First-principles data

## TmPO4 (space group I41/amd)
revPBE+D3 results
remark: the highest polar mode's
long-wavelength transverse optical (TO) phonon frequency: 1035 cm-1

## rocksalt MgO
revPBE results
long-wavelength transverse optical (TO) phonon frequency: 350 cm-1
experiment: zone-centre TO phonon = 398 cm⁻¹ (table mostly at 300 K)

## Ruddlesden-Popper Sr2TiO4
revPBE results
remark: the highest polar mode's
long-wavelength transverse optical (TO) phonon frequency: 499 cm-1

## BiTeI (space group P3m1)
revPBE+D3 results
remark: the highest polar mode's
long-wavelength transverse optical (TO) phonon frequency: 154 cm-1

## fluorite-type SrCl2 (space group Fm-3m)
LDA results
long-wavelength transverse optical (TO) phonon frequency: 155 cm-1
experiment: zone-centre TO phonon = 148 cm⁻¹ (fluorite, 298 K)

## Cs2SnI6 (space group Fm-3m)
revPBE results
remark: the highest polar mode's
long-wavelength transverse optical (TO) phonon frequency: 145 cm-1

## cubic GaSb
B3LYP results
long-wavelength transverse optical (TO) phonon frequency: 213 cm-1
experiment: zone-centre TO phonon = 223.6 cm⁻¹ (cubic, 298 K, Raman scattering)

## zincblende HgTe
SCAN results
long-wavelength transverse optical (TO) phonon frequency: 89.3 cm-1
experiment: zone-centre TO phonon = 118 cm⁻¹ (300 K)

## cubic Cu3N
r2SCAN results
remark: from a repeat of the vibrations alone; the highest polar mode's
long-wavelength transverse optical (TO) phonon frequency: 666 cm-1

## zincblende ZnS (space group F-43m)
HSE06 results
long-wavelength transverse optical (TO) phonon frequency: 271 cm-1
experiment: zone-centre TO phonon = 274 cm⁻¹ (zincblende)

## rocksalt EuSe
r2SCAN results
long-wavelength transverse optical (TO) phonon frequency: 134 cm-1
experiment: zone-centre TO phonon = 127 cm⁻¹ (face centered cubic)

## tetragonal BiOI (space group P4/nmm)
PBE0 results
remark: the highest polar mode's
long-wavelength transverse optical (TO) phonon frequency: 472 cm-1

## stannite Cu2CoSnS4
r²SCAN+D3 results
remark: the highest polar mode's
long-wavelength transverse optical (TO) phonon frequency: 352 cm-1

## alpha-GaN
r²SCANh results
remark: the highest polar mode's
long-wavelength transverse optical (TO) phonon frequency: 563 cm-1
experiment: zone-centre TO phonon = 532 cm⁻¹ (wurtzite, 298 K, A1, Raman)

## AlSb (space group F-43m)
r2SCAN results
long-wavelength transverse optical (TO) phonon frequency: 314 cm-1
experiment: zone-centre TO phonon = 319 cm⁻¹ (zincblende)

## B4 ZnO
RPBE results
remark: the highest polar mode's
long-wavelength transverse optical (TO) phonon frequency: 346 cm-1
experiment: zone-centre TO phonon = 413 cm⁻¹ (reflectance)

## B1 LiH
r²SCAN+D3 results
long-wavelength transverse optical (TO) phonon frequency: 651 cm-1
experiment: zone-centre TO phonon = 584 cm⁻¹ (table mostly at 300 K)

## cubic SrTiO3 (space group Pm-3m)
BEEF-vdW results
remark: the highest polar mode's
long-wavelength transverse optical (TO) phonon frequency: 504 cm-1

## bunsenite (NiO)
MS2 results
long-wavelength transverse optical (TO) phonon frequency: 384 cm-1
experiment: zone-centre TO phonon = 401 cm⁻¹ (NaCl type)

## rocksalt CoO (space group Fm-3m)
r²SCAN+U results
remark: the mean of the levels into which its lower symmetry splits it
long-wavelength transverse optical (TO) phonon frequency: 350 cm-1
experiment: zone-centre TO phonon = 347 cm⁻¹ (rock-salt, neutron scattering)

## galena (PbS)
revPBE+D3 results
long-wavelength transverse optical (TO) phonon frequency: 82.9 cm-1
experiment: zone-centre TO phonon = 65 cm⁻¹ (cubic)

## kalininite (ZnCr2S4)
PBE+D3 results
remark: D3 may have made this false; the highest polar mode's
long-wavelength transverse optical (TO) phonon frequency: 369 cm-1

## Rb2ZrF6 (space group P-3m1)
r2SCAN results
remark: the highest polar mode's
long-wavelength transverse optical (TO) phonon frequency: 499 cm-1

## TbMnO3 (space group Pnma)
r²SCAN+D3 results
remark: the highest polar mode's
long-wavelength transverse optical (TO) phonon frequency: 593 cm-1